DFT results

TiSi<sub>2</sub> (Strukturbericht C54), (131) twin boundary, W on Ti site, on the Ti site 3.2 Å from the boundary plane, 1 solute atom per 0.73 nm², a < b < c setting
functional: r²SCAN
remark: not checked against measurements
segregation energy relative to a substitutional site in bulk TiSi<sub>2</sub> (negative = favorable segregation): 0.20 eV